DFT results

Formula  System  Theory  Remark  Result
Ta(110) (clean surface)  O atom (bonded to C, and to 3 Ta of the surface) of intact adsorbed acetylacetone (enol), coverage 0.81 per nm²  PBEsol ΔSCF on r²SCAN+rVV10 geometries  not checked against measurements  core-level O 1s binding-energy shift (relative to O bonded to C in gaseous Hacac, after adding the adsorbate-free surface's work function) -0.28 eV
amorphous In-Ga-Zn-O (In:Ga:Zn = 2:1:3)  Zn atom (bonded to 4 O at 1.92 to 2.05 Å), defect-free, quenched sample 3  r²SCAN with semicore states  such values missed their lab check; a learned potential made the glass; the sign means little, as η is near 1  quadrupole coupling C_Q of ⁶⁷Zn -18.6 MHz